[DFT-r2SCAN] Ni-Ir-Pd compound Ni2IrPd (space group Pmmm): main component Vzz of the EFG tensor at Ir = 7.30 ×10²¹ V/m², quadrupole asymmetry parameter for iridium = 0.00
[DFT-r2SCAN] Pd5Pt2Cu5 (space group C2/m): main component Vzz of the EFG tensor at Pt = 1.57 ×10²¹ V/m², quadrupole asymmetry parameter for platinum = 0.65
[DFT-r2SCAN] Ca-Pd-Au-Ga compound Ca2Pd4AuGa3 (space group P-4m2): main component Vzz of the EFG tensor at Au = -2.88 ×10²¹ V/m², quadrupole asymmetry parameter for gold = 0.00
[DFT-r2SCAN] Co3CrS4 (space group Cm): main component Vzz of the EFG tensor at Cr = 1.24 ×10²¹ V/m², quadrupole asymmetry parameter for chromium = 0.96, abs(CQ) for Cr = 4.51 MHz, frequency of the uppermost Cr NQR line = 2.58 MHz
[DFT-r2SCAN] Sr2Pt4AuGe3 (strontium platinum gold germanide) (space group P-4m2): main component Vzz of the EFG tensor at Au = 5.21 ×10²¹ V/m², quadrupole asymmetry parameter for gold = 0.00
[DFT-r2SCAN] La3RhPt2In3 (space group P-62m): main component Vzz of the EFG tensor at Pt = 36.8 ×10²¹ V/m², quadrupole asymmetry parameter for platinum = 0.00
[DFT-r2SCAN] YSc2Pt (space group Cmcm): main component Vzz of the EFG tensor at Pt = -2.57 ×10²¹ V/m², quadrupole asymmetry parameter for platinum = 0.53
[DFT-r2SCAN] Ni-Au-Ga compound Ni3Au2Ga2 (space group R-3m): main component Vzz of the EFG tensor at Au = -9.58 ×10²¹ V/m², quadrupole asymmetry parameter for gold = 0.00, abs(CQ) for Au = 127 MHz, frequency of the uppermost Au NQR line = 63.4 MHz